Computed values

According to r2SCAN meta-GGA, Cu substituting for Al at the coincidence interface of Al-terminated θ-CuAl2(001) with N-terminated WC-type TaN(0001) (substituting for Al 2.7 Å from the interface plane, one antisite atom per 1.08 nm², matched at 3:15 surface cells, rotated by 15°, TaN strained by 0.1% and -3.7%) (remark: not checked against measurements; an idealized interface, with no sites tried inside the TaN) has an energy change on moving the solute from a substitutional site in bulk CuAl2 to the segregation site of -0.51 eV.
According to r2SCAN meta-GGA, In substituting for Cu at the (112)[1-10] symmetric tilt grain boundary in θ-CuAl2 (one solute atom per 0.83 nm²) (remark: not checked against measurements) has an impurity segregation energy at the most favourable site with respect to a substitutional lattice site in bulk CuAl2 (negative = exothermic) of -0.57 eV.